Computed values

AlOs (space group Pm-3m, #221), vacancy-mediated migration of Rh, substitutional on the Al site, paired with V_Al
functional: PBEsol on r2SCAN geometries
remark: not checked against measurements; a lower, disordered structure isn't counted; in the lowest pair an atom of Os has filled the Al vacancy and left its own site empty
solute-vacancy binding energy (positive if they attract): 0.92 eV

Ta2N (space group P-31m), La migration by the vacancy mechanism, on Ta's site, paired with a vacancy of Ta
functional: optB86b-vdW on r2SCAN geometries
remark: not checked against measurements
solute-vacancy binding energy (positive if they attract): 1.01 eV

AlNTi<sub>2</sub> (space group P6<sub>3</sub>/mmc, #194), vacancy-mediated migration of Li, substitutional on the Al site, paired with V_Al
functional: optB86b-vdW on r2SCAN geometries
remark: not checked against measurements
solute-vacancy binding energy (positive if they attract): -0.07 eV

hafnium monocarbide (HfC) (space group Fm-3m, #225), vacancy-mediated migration of Os, substitutional on the C site, paired with V_C
functional: PBEsol on r2SCAN geometries
remark: not checked against measurements
solute-vacancy binding energy (positive if they attract): 0.63 eV

Ti2CN (space group I41/amd), Y migration by the vacancy mechanism, an ordered alloy, on Ti's site, paired with a vacancy of Ti
functional: PBEsol on r2SCAN geometries
remark: not checked against measurements
solute-vacancy binding energy (positive if they attract): 0.09 eV

Al<sub>3</sub>Ni<sub>2</sub> (space group P-3m1, #164), vacancy-mediated migration of Cu, substitutional on the Ni site, paired with V_Ni
functional: optB86b-vdW on r2SCAN geometries
remark: not checked against measurements
solute-vacancy binding energy (positive if they attract): 0.05 eV

HfN (space group Fm-3m), Cd migration by the vacancy mechanism, on N's site, paired with a vacancy of N
functional: r²SCAN
remark: not checked against measurements
solute-vacancy binding energy (positive if they attract): 0.27 eV

RuAl (space group Pm-3m), Bi migration by the vacancy mechanism, on Al's site, paired with a vacancy of Al
functional: r²SCAN
remark: not checked against measurements; a structure wasn't relaxed in its final electronic state; the vacancy wasn't relaxed in its final electronic state; in the lowest pair an atom of Ru has filled the Al vacancy and left its own site empty
solute-vacancy binding energy (positive if they attract): 0.60 eV

rhodium aluminide (RhAl) (space group Pm-3m, #221), vacancy-mediated migration of Cr, substitutional on the Rh site, paired with V_Rh
functional: optB86b-vdW on r2SCAN geometries
remark: not checked against measurements
solute-vacancy binding energy (positive if they attract): 0.08 eV

IrAl (space group Pm-3m), Bi migration by the vacancy mechanism, on Ir's site, paired with a vacancy of Ir
functional: RPBE on r2SCAN geometries
remark: not checked against measurements; may not be converged with the cell's size
solute-vacancy binding energy (positive if they attract): 0.32 eV

AlSc (space group Pm-3m, #221), vacancy-mediated migration of Co, substitutional on the Al site, paired with V_Al
functional: PBEsol on r2SCAN geometries
remark: not checked against measurements
solute-vacancy binding energy (positive if they attract): 0.16 eV